DFT results

Crystal; Case; Method; Remark; Minimum He ion energy needed to transfer the threshold recoil energy [eV]; Minimum Ne ion energy needed to transfer the threshold recoil energy [eV]; Minimum Ar ion energy needed to transfer the threshold recoil energy [eV]; Minimum Kr ion energy needed to transfer the threshold recoil energy [eV]; Minimum Xe ion energy needed to transfer the threshold recoil energy [eV]; min. e-beam energy for threshold recoil [keV]
Si(100)-(2×1), with one H on each dimer atom, then modified (added HF: 1.7 per nm²); recoil ejection of F from the surface, kick along the outward normal to the F atom, which has 1 F-Si bond to the surface and lies 0.13 Å below the highest atom, 1.18 nm² cell at 0 K; r²SCAN molecular dynamics; "this method missed its lab check on differences between elements' cohesive energies; from the kinematics of one elastic head-on hit from behind, so not a sputtering threshold"; 13.4; 7.69; 8.79; 12.7; 17.4; 62.7